First-principles data

We ran r2SCAN+rVV10 on the reaction O-H* + O-ZnMe* → (O)2Zn* + CH4 (later ligand exchange; following O-H* + ZnMe2 → O-ZnMe* + CH4; the grafted Zn is bonded to one O and one OH of the surface) on hydroxylated wurtzite ZnO(0001), with 5.6 bridging OH per nm² (1.08 nm² cell) (remark: may be largely strain; the polar slab has an unscreened field) and found that its length of the new zinc–oxygen bond in the reaction product is 1.91 Å.